r²SCAN+rVV10 gives ZrNI (R-3m) (under biaxial strain of -1% in the (0001) plane) a hole eff. mass (directional harmonic avg.) of 0.600 m0, a strain energy E_s of 3.126 meV/atom and a mean in-plane stress σ_∥ (positive = tensile) of -2.296 GPa.